First-principles data

- PdV2O6 [P-1], temperature: 300: Boltzmann equation in r2SCAN+U mean lattice thermal conductivity at 300 K by the Boltzmann equation in r2SCAN+U 8.07 W/(m K), lattice thermal conductivity in r2SCAN+U at 300 K in the worst direction 5.07 W/(m K), ratio of the lattice thermal conductivity in r2SCAN+U at 300 K in the best direction to that in the worst 2.12, mean width of the phonons, as a share of their frequency, in r2SCAN+U at 300 K 1.9 %, share of the lattice thermal conductivity that is tunnelling between modes at 300 K by the Boltzmann equation in r2SCAN+U 4.42 %
- NiTeO₄ [P2₁/c, monoclinic], temperature: 300, grain: 20: Boltzmann equation in r2SCAN+U (remark: without scattering by spins) mean lattice thermal conductivity at 300 K by the Boltzmann equation in r2SCAN+U 19.56 W/(m K), lattice thermal conductivity in its worst direction at 300 K by the Boltzmann equation in r2SCAN+U 15.87 W/(m K), ratio of the best direction's lattice thermal conductivity to the worst's at 300 K by the Boltzmann equation in r2SCAN+U 1.63, mean lattice thermal conductivity in grains of 20 nm at 300 K by the Boltzmann equation in r2SCAN+U 6.39 W/(m K)
- Ca₂Mn₃O₈ [C2/m, monoclinic], temperature: 300: Boltzmann equation in r2SCAN+U (remark: without scattering by spins) mean lattice thermal conductivity at 300 K by the Boltzmann equation in r2SCAN+U 17.45 W/(m K), lattice thermal conductivity in r2SCAN+U at 300 K in the worst direction 12.49 W/(m K), ratio of the lattice thermal conductivity in r2SCAN+U at 300 K in the best direction to that in the worst 1.7
- MgNiF₆ [R3̄, rhombohedral], temperature: 300, grain: 20: Boltzmann equation in r2SCAN+U+rVV10 mean lattice thermal conductivity at 300 K by the Boltzmann equation in r2SCAN+U 11.40 W/(m K), lattice thermal conductivity in its worst direction at 300 K by the Boltzmann equation in r2SCAN+U 10.13 W/(m K), ratio of the best direction's lattice thermal conductivity to the worst's at 300 K by the Boltzmann equation in r2SCAN+U 1.37, mean width of the phonons, as a share of their frequency, at 300 K by the Boltzmann equation in r2SCAN+U 1.76 %, share of the lattice thermal conductivity that is tunnelling between modes at 300 K by the Boltzmann equation in r2SCAN+U 3.13 %, mean lattice thermal conductivity in r2SCAN+U with dispersion forces at 300 K in grains of 20 nm 4.75 W/(m K)
- Mg₃NiO₄ [I4/mmm, tetragonal], temperature: 300, grain: 20: Boltzmann equation in r2SCAN+U (remark: without scattering by spins) mean lattice thermal conductivity at 300 K by the Boltzmann equation in r2SCAN+U 37.12 W/(m K), lattice thermal conductivity in its worst direction at 300 K by the Boltzmann equation in r2SCAN+U 35.14 W/(m K), ratio of the best direction's lattice thermal conductivity to the worst's at 300 K by the Boltzmann equation in r2SCAN+U 1.08, mean lattice thermal conductivity in r2SCAN+U at 300 K in grains of 20 nm 9.16 W/(m K)
- Gd₃CuO₆ [P1̄, triclinic], temperature: 300, grain: 50: Boltzmann equation in r2SCAN+U (remark: without scattering by spins) mean lattice thermal conductivity at 300 K by the Boltzmann equation in r2SCAN+U 3.69 W/(m K), lattice thermal conductivity in its worst direction at 300 K by the Boltzmann equation in r2SCAN+U 3.09 W/(m K), ratio of the best direction's lattice thermal conductivity to the worst's at 300 K by the Boltzmann equation in r2SCAN+U 1.33, mean lattice thermal conductivity in r2SCAN+U at 300 K in grains of 50 nm 2.4 W/(m K)
- Ag₂CuMnO₄ [C2/m, monoclinic], temperature: 300, grain: 20: Boltzmann equation in r2SCAN+U (remark: without scattering by spins) mean lattice thermal conductivity at 300 K by the Boltzmann equation in r2SCAN+U 17.12 W/(m K), lattice thermal conductivity in its worst direction at 300 K by the Boltzmann equation in r2SCAN+U 8.09 W/(m K), ratio of the best direction's lattice thermal conductivity to the worst's at 300 K by the Boltzmann equation in r2SCAN+U 2.86, mean lattice thermal conductivity in r2SCAN+U at 300 K in grains of 20 nm 6.73 W/(m K)